hybrid DFT (HSE06) run on Hg2MnZnS2Se2 (space group Cm) (remark: not the ground state) finished: mean distance from Zn to its 4 nearest neighbours = 2.445 Å, mean distance from Mn to its 4 nearest neighbours = 2.498 Å
DFT (r2SCAN) run on Hg3Zn3La2Si2 (space group #5) finished: mean distance from Zn to its 4 nearest neighbours = 2.577 Å, mean distance from Hg to its 4 nearest neighbours = 2.720 Å
hybrid DFT (HSE06) run on Zn5MgS2Te4 (space group #8) finished: mean distance from Zn to its 4 nearest neighbours = 2.570 Å, mean distance from Mg to its 4 nearest neighbours = 2.638 Å
DFT (r2SCAN) run on Hg3Zn2STe4 (space group #8) finished: mean distance from Zn to its 4 nearest neighbours = 2.622 Å
hybrid DFT (HSE06) run on Zn2Mg2CdSTe4 (space group #8) finished: mean distance from Zn to its 4 nearest neighbours = 2.631 Å, mean distance from Mg to its 4 nearest neighbours = 2.739 Å
DFT (r2SCAN) run on Cd3ZnSTe3 (space group #8) finished: mean distance from Zn to its 4 nearest neighbours = 2.583 Å, mean distance from Cd to its 4 nearest neighbours = 2.766 Å
hybrid DFT (HSE06) run on ZnMgLi2Cs2S4 (space group #21) finished: mean distance from Zn to its 4 nearest neighbours = 2.402 Å
DFT (r2SCAN) run on CdZn2MgTe4 (space group #6) finished: mean distance from Zn to its 4 nearest neighbours = 2.686 Å, mean distance from Cd to its 4 nearest neighbours = 2.806 Å